Crystal & Functional & Length of the breaking Si-Cl bond in the transition state [Å] & Magnitude of the imaginary frequency at the transition state in the rigid-slab approximation [cm-1] & q$_{ads}$(TS), net Bader charge [e] & Zero-point vibrational energy correction to the forward reaction barrier [eV] \\
\hline
dissociation of adsorbed SiClF$_{3}$ into adsorbed SiF$_{3}$ and an adsorbed Cl atom on Ni-terminated δ-Ni$_{2}$Si(100) (axes b < a < c) & rev-vdW-DF2 & 2.15 & 61 & -0.26 & -0.03 \\
SiH$_{3}$Cl* → SiH$_{3}$* + Cl* on the Si-terminated C54-TiSi$_{2}$(111) surface & rev-vdW-DF2 & 2.58 & 112 & -0.61 & -0.04 \\